Simulation summary

At the DFT-HSE06 level, S on O's site next to a vacancy of Hf in monoclinic HfO2 (P21/c) (charge -1, spin 1/2, on the O site with 3 Hf at a mean 2.08 Å, about C1 symmetry, nucleus: O with 1 S at 1.61 Å and 2 Hf at 2.12 to 2.32 Å, 1.61 Å from the atom with the most spin) (remark: this charge is never the stable one) shows a ¹⁷O isotropic hyperfine coupling constant of -10.4 MHz, an axial component of the ¹⁷O hyperfine tensor, (A∥ − A_iso)/2 of -16.6 MHz, an e²qQ/h for ¹⁷O of -9.50 MHz, a η_EFG of 0.21, an atomic spin population (Voronoi partitioning) of 0.095 electrons and a s-orbital spin population in the atom's PAW sphere of 0.002 electrons. According to DFT-HSE06, Ir_Al in sapphire (Al2O3) (charge -1, spin 1/2, about C1 symmetry, nucleus: O with 3 Al at 1.78 to 1.93 Å and 1 Ir at 2.27 Å, 2.27 Å from the atom with the most spin) has a ¹⁷O isotropic hyperfine coupling constant of -110 MHz, an axial component of the ¹⁷O hyperfine tensor, (A∥ − A_iso)/2 of -20.0 MHz, an e²qQ/h for ¹⁷O of 2.25 MHz, a η_EFG of 0.59, an atomic spin population (Voronoi partitioning) of 0.125 electrons and a s-orbital spin population in the atom's PAW sphere of 0.012 electrons.